First-principles data

crystal & symmetry & system & method & remark & result \\
\hline
ZrHf3Sb2As2 & No. 156 & - & vdW-DF3-opt2 & - & density of states within about 0.4 eV of the Fermi energy 0.305 states/eV per atom \\
MgH4O2I2 & C2/m & Te substituting for I, 1 in 6 & LDA & doubtful: it includes the strain energy of another functional's geometry & substitution energy 2.81 eV \\
Ge5Si & No. 12 & (1 1 0) slab, 7.6 Å film, hydrogen-capped & mBEEF & doubtful: the k-points may have missed a band edge, or a crossing of bands & EA 3.05 eV \\
Al2AsSb & No. 26 & (0 1 0) slab, 21.7 Å film & LDA & - & calculated energy band gap 0.69 eV \\